r2SCAN+rVV10 gives the etch step (*O)SiF3 + PF5(g) → *OPF4 + SiF4(g) (PF5 breaking the last Si-O back bond; once the site has reacted with 1 HF) on α-quartz SiO2(0001) with a silanol number of 9.7 OH/nm² (all geminal) (1.44 nm² cell) (remark: not checked against measurements; other bonds change too) an energy of reaction for infinitely separated reactants and products of -0.24 eV and a final-state energy relative to the separated reactants (products still adsorbed) of 1.48 eV.
optB88-vdW//rev-vdW-DF2 gives the reaction OSiO* → SiO* + O* on Al-terminated Al3Ta(110) (remark: not checked against measurements) a reaction energy for separately adsorbed reactants and products of 0.57 eV.
r2SCAN+rVV10 predicts that the reaction [S]* + Ta(NtBu)(NMe2)3 → NMe2* + [S]Ta(NtBu)(NMe2)2* (Ta(NtBu)(NMe2)3 = (tert-butylimido)tris(dimethylamido)tantalum) at a full inhibitor layer of butanethiol (bound by BuSH → C4H9* + S* + ½ H2; 2.7 per nm²) on bare (110) face of tungsten (1.48 nm² cell) (remark: not checked against measurements) has a final-state energy with products adsorbed, relative to reactants at infinite separation of 0.27 eV.
rev-vdW-DF2 gives H2(ads) → 2 H(ads) on Mo(110) with 6.2 preadsorbed Br atoms per nm² (1.12 nm² cell) (remark: not checked against measurements) a reaction energy for separately adsorbed reactants and products of -0.94 eV.
rev-vdW-DF2//r2SCAN+rVV10 gives the reaction [CHO2]* + Mo(CO)6 → [CHO2]Mo(CO)5* + CO at a full inhibitor layer of HCOOH (bound by HCOOH + NH2* → CHO2* + NH3; 4.3 per nm²) on a-Si3N4 with 4.3 NH2/nm² and 4.3 NH/nm² (1.16 nm² cell) (remark: not checked against measurements; its edge-sharing tetrahedra may be unusually reactive; one patch of a glass that a learned potential made; the slab has a lower form) a final-state energy with products adsorbed, relative to reactants at infinite separation of 0.39 eV.
optB88-vdW//r2SCAN+rVV10 predicts that the reaction [C4H9O3P]H* + HfCp(NMe2)3 → [C4H9O3P]Hf(C5H5)(NMe2)2* + HNMe2 (HfCp(NMe2)3 = (cyclopentadienyl)tris(dimethylamido)hafnium) at a full inhibitor layer of butylphosphonic acid (bound by BuPO3H2 → PC4H10O3* + ½ H2; 5.7 per nm²), less one molecule per cell, on bare (0001) face of ruthenium (1.57 nm² cell) (remark: not checked against measurements; a spectator ligand has slipped on or left its metal; the reference layer relaxed to a lower form) has a final-state energy with products adsorbed, relative to reactants at infinite separation of 1.25 eV.
rev-vdW-DF2 gives the reaction O2* → 2 O* on Ru/Si-terminated CsCl-type RuSi(110) (remark: not checked against measurements) a reaction energy for separately adsorbed reactants and products of -3.71 eV.
r2SCAN+rVV10//rev-vdW-DF2 predicts that H2O_ads + O_ads → 2 OH_ads on the (211) surface of rhodium (remark: not checked against measurements; the slab's lower magnetic state isn't used) has a reaction energy for separately adsorbed reactants and products of -0.72 eV.